Simulation summary

With r2SCAN, we obtain for a Fe5Th(21-31) slab (P6/mmm) a surface energy σ of 2.1 J m-2.

Calculations on a BHfRh3(100) slab (Pm-3m) with PBEsol yield a surface energy σ of 2.4 J m-2.

Calculations on an AsSc3Te2(01-15) slab (R-3m) with r2SCAN+rVV10 yield a surface energy σ of 1.0 J m-2.

With r2SCAN+rVV10, we obtain for a B2O6SnZn(10-17) slab (R-3) a surface energy σ of 1.2 J m-2.

With r2SCAN, we obtain for the (001) surface of AgAl3As2Se2 (P-4m2) (remark: may be polar) a surface energy σ of 1.0 J m-2.

With r2SCAN, we obtain for a BeHf3N(130) slab (Cmcm) a surface energy σ of 2.1 J m-2.

With r2SCAN+rVV10, we obtain for a N2Zr5(301) slab (C2/c) a surface energy σ of 2.4 J m-2.

With r2SCAN+rVV10, we obtain for the (11-20) surface of CuScS2 (P3m1) a surface energy σ of 0.9 J m-2.

With r2SCAN, we obtain for the (001) surface of LaNb2Ge2 (I4/mmm) a surface energy σ of 1.6 J m-2.

Calculations on a CrPb15S48(20-1) slab (Cm) with r2SCAN+rVV10 yield a surface energy σ of 0.2 J m-2.

Calculations on an ordered SrHf0.75Ti0.25O3(1-12) slab (P-1) with r2SCAN yield a surface energy σ of 1.3 J m-2.

With r2SCAN, we obtain for a HfOTi2(001) slab (Cmmm) a surface energy σ of 2.5 J m-2.

With r2SCAN, we obtain for an As2CuY(102) slab (P4/nmm) a surface energy σ of 0.9 J m-2.

With r2SCAN, we obtain for an Ag3AuCd(20-1) slab (P21/m) a surface energy σ of 0.9 J m-2.

With r2SCAN, we obtain for the (210) surface of Nb5Se4 (I4/m) (remark: perhaps lowered by a distortion) a surface energy σ of 0.7 J m-2.

With r2SCAN, we obtain for a MgNi2Si2(103) slab (I4/mmm) (non-spin-polarized) a surface energy σ of 1.3 J m-2.